DFT results

r²SCAN+U gives monoclinic K2Cr(CO3)(PO4) [P21/m, No. 11] a nearest-neighbour C–O distance of 1.23 Å, a nearest-neighbour P–O distance of 1.54 Å, a nearest-neighbour Cr–O distance of 1.98 Å and a nearest-neighbour K–O distance of 2.50 Å.
r²SCAN predicts that monoclinic La3Au4In7 [C2/m, No. 12] has a nearest-neighbour Au–In distance of 2.73 Å, a nearest-neighbour La–Au distance of 3.35 Å and a nearest-neighbour La–In distance of 3.35 Å.
r²SCAN predicts that cubic HfMn [Fd-3m, No. 227] has a Mn–Mn nearest-neighbor distance of 2.56 Å and a nearest-neighbour Hf–Mn distance of 2.85 Å.
r²SCAN predicts that tetragonal Nd2MgNi2 [P4/mbm, No. 127] has a Ni–Ni nearest-neighbor distance of 2.47 Å, a nearest-neighbour Nd–Ni distance of 2.93 Å and a nearest-neighbour Mg–Ni distance of 3.01 Å.
r²SCAN+U+rVV10 gives monoclinic RbTl2CrCl6 [P21/c, No. 14] a nearest-neighbour Cr–Cl distance of 2.36 Å, a nearest-neighbour Tl–Cl distance of 3.09 Å and a nearest-neighbour Rb–Cl distance of 3.15 Å.
r²SCAN predicts that hexagonal LiCe2In3 [P63/mmc, No. 194] has a nearest-neighbour Li–In distance of 2.92 Å and a Ce–Ce nearest-neighbor distance of 3.07 Å.
r²SCAN predicts that cubic ScFeNiAl [F-43m, No. 216] has a nearest-neighbour Fe–Al distance of 2.63 Å, a nearest-neighbour Sc–Fe distance of 2.63 Å and a nearest-neighbour Sc–Ni distance of 2.63 Å.
r²SCAN predicts that trigonal LaAuZnP2 [P3m1, No. 156] has a nearest-neighbour Au–P distance of 2.48 Å, a nearest-neighbour Zn–P distance of 2.49 Å and a nearest-neighbour La–P distance of 2.98 Å.